Simulation summary

| formula | symmetry | case | method | theoretical minimum direct band gap [eV] |
|---|---|---|---|---|
| HgZn4S3Te2 | R3m | (11-20) surface, 6.1 Å film | DFT-HSE06 | 2.568 |